Simulation summary

Task: estimate the AM05 result for GaNb$_2$Ti (P4/mmm, #123).
Answer: density of states within about 0.2 eV of the Fermi level 0.972 states/eV per atom

Q: What does HSE give for Cu3Au-type Pt$_3$V ([111] axis strained uniaxially by -2%)?
A: The density of states within about 0.2 eV of the Fermi level is 0.463 states/eV per atom, the spin polarisation near the Fermi level is 48.54 %, the largest spin moment on one atom is 1.919 μB, the energy relative to the unstrained cell is 6.213 meV/atom and the uniaxial stress, positive in tension is -7.272 GPa.
Experiment gives unstrained Pt3V (phase not stated) an ordered moment of 1 μB (for V, 1.7 K, atomically ordered).